DFT results

* aqueous cleavage of the B-O bond of B(OH)2-OSi(OH)3 (a cluster model of borosilicate glass) by water (helped by NH4⁺), 3 further explicit waters, etchant at 1 mol/L, associative path: ωB97M-V/C-PCM//B3LYP-D4 (remark: this method missed its lab check) largest free energy barrier at 25 °C measured from the reactants or any preceding minimum 68.6 kJ mol⁻¹, log10(k<sub>Eyring</sub>/s⁻¹) per bond at 25 °C with 1 mol/L etchant 0.8
* gas-phase ion-pair formation e⁻ + SiH(OMe)3 → Si(OMe)3⁺ + H⁻ + e⁻: PBE0-D3(BJ)//ωB97X-D3(BJ) (remark: not checked against measurements) thermodynamic energy threshold E<sub>thr</sub> at 0 K 9.50 eV